Computed values

* Cs3BrI2 (space group P4/mmm), +1.5% biaxial strain in the (001) plane: LDA mean electron effective mass 0.28 m_e
* tin platinum sulfide (SnPtS₄) (space group P2/m): PBE+D3(BJ) mean electron effective mass 0.54 m_e
* AlTaO4 (space group C2/m), -1.5% uniaxial strain along [010], other dimensions held: PBE (remark: doubtful) mean electron effective mass 1.30 m_e
* Th₂N₂BrCl (space group P2₁/m), +3% biaxial strain in the (001) plane: r2SCAN+rVV10 mean electron effective mass 0.73 m_e
* LuYSi₂O₇ (space group C2), +2% uniaxial strain along [001]: PBE mean electron effective mass 0.47 m_e
* Li8PbO6 (space group R-3), -0.8% uniaxial strain along [0001]: PBEsol mean electron effective mass 0.68 m_e
* indium gallium aluminum phosphide (InGaAlP₃) (space group P3m1), -2% biaxial strain in the (0001) plane: PBEsol mean electron effective mass 0.35 m_e
* kalsilite AlKSiO₄ (space group P31c), -3% biaxial strain in the (0001) plane: LDA mean electron effective mass 0.48 m_e
* SnCd₂SiO₆ (space group R3): PBEsol mean electron effective mass 0.21 m_e
* Li2HfWO6 (space group R3), on the lattice of Li2TiWO6: mBJ (remark: doubtful) mean electron effective mass 2.10 m_e
* indium scandium aluminum arsenide (In₂ScAlAs₄) (space group P3m1): PBEsol mean electron effective mass 0.07 m_e
* MoCrS2Se2 (space group P3m1), -2.4% biaxial strain in the (0001) plane: rev-vdW-DF2 mean electron effective mass 1.50 m_e